crystal  symmetry  functional  formation energy [eV per atom]
Au3KCs2Sb2  R-3m  r2SCAN+rVV10  -0.5
WCdRa2O6  Fm-3m  HSE  -2.4
YAlSi  P63/mmc  r²SCAN  -0.6
K2VF7  Imm2  r2SCAN+rVV10  -3.0
CuLaO3  Pnma  r²SCAN  -2.2
Bi2SeS2  R-3m  r2SCAN+rVV10  -0.4
IrOs2Ru  P-6m2  r²SCAN  0.0
Zr4Rb3Se8  R3m  r2SCAN+rVV10  -1.6
CoRb2H5  Cmcm  r²SCAN  -0.2
Zr3Te  I-4  r2SCAN+rVV10  -0.6
SnSO4Cl2  P4/n  r2SCAN+rVV10  -1.4
AlGa3K4Si4O16  I-4  GGA-PBEsol  -2.5